Computed values

Mg7Hg8ReSe8S8 (R3m)
functional: r2SCAN+rVV10
largest atomic moment: 2.70 μB
magnetisation: 0.00 T
lead of parallel spins over the best other order: -16 meV per magnetic atom

Hf₂Te (P4/nmm, no. 129)
functional: r2SCAN+D3
volume: 24 Å³/atom

MoO₂ (I4₁/a, no. 88)
functional: r2SCAN meta-GGA
calculated band gap: 0.0 eV

Ta₄BeB₇ (P6₃/mmc, no. 194)
functional: r2SCAN meta-GGA
magnetic moment: 0.0 μB/atom

NaIn₂₆As₂₆I (R3m, no. 160)
functional: HSEsol
volume: 28 Å³/atom

InTi₈Sn₇F₄₈ (P4/mmm, no. 123)
functional: r2SCAN meta-GGA
volume: 19 Å³/atom

K₂In₂Te₃ (Fmm2, no. 42)
functional: r2SCAN+rVV10
density: 4.66 g/cm³
cohesive energy: 2.80 eV/atom

Sc₃Rh₂Au₂ (I4/mmm, no. 139)
functional: r2SCAN meta-GGA
density: 10.02 g/cm³
energy above competing phases: 64 meV/atom
cohesive energy: 5.18 eV/atom
states at Fermi level: 0.45 per eV per atom

ScTaFe₂ (Fm3̄m, no. 225)
functional: r2SCAN meta-GGA
calculated band gap: 0.0 eV

HfAl₈C₇(101̄1) surface (R3̄m, no. 166)
functional: r2SCAN meta-GGA
surface energy: 2.0 J/m2

CaLaPt4 (F-43m)
functional: r2SCAN meta-GGA
shear modulus: 61 GPa
Young's modulus: 161 GPa

MgHfF6 (Fm-3m)
functional: HSE06 hybrid DFT
calculated least direct gap: 9.73 eV

monoclinic BaBiO₃(311̄) surface (C2/m, no. 12)
functional: r2SCAN meta-GGA
remark: with the NH3 split
adsorption energy of NH3 on a metal or metalloid ion: -1.03 eV

BiInO2F2 (P2/c)
functional: r2SCAN+rVV10
density: 7.78 g/cm³
energy above competing phases: 24 meV/atom
cohesive energy: 4.28 eV/atom

NbPS (Immm, no. 71)
functional: r2SCAN meta-GGA
formation energy: -1.0 eV/atom

GaAlGe5O13 (P-1)
functional: G0W0 from r2SCAN, before the exciton
calculated band gap by G0W0, before the exciton: 5.01 eV

AsSe₂ (P2₁/c, no. 14)
functional: r2SCAN+rVV10
density: 5.01 g/cm³
energy above competing phases: 14 meV/atom
cohesive energy: 2.91 eV/atom

Ca₁₀Ac₅P₄NI₂₀ (P1, no. 1)
functional: r2SCAN meta-GGA
calculated band gap: 2.4 eV

Sc2HfIr2Au2 (I4/mmm)
functional: r2SCAN meta-GGA
volume: 18 Å³/atom

BiCu₂SbSe₂S₂ (Pmn2₁, no. 31)
functional: r2SCAN+D4
shear modulus: 26 GPa
Young's modulus: 66 GPa

VGa₃(110) surface (I4/mmm, no. 139)
functional: r2SCAN+rVV10
work function: 4.1 eV

TiPt5Si (Cmcm)
functional: r2SCAN meta-GGA
density: 16.61 g/cm³
energy above competing phases: 222 meV/atom
cohesive energy: 6.07 eV/atom
states at Fermi level: 0.35 per eV per atom

MnCo₄Ge₆(213) surface (I4̄2m, no. 121)
functional: r2SCAN meta-GGA
surface energy: 1.4 J/m2

MgBe3(CO3)4 (C2)
functional: r2SCAN+rVV10
formation energy: -2.1 eV/atom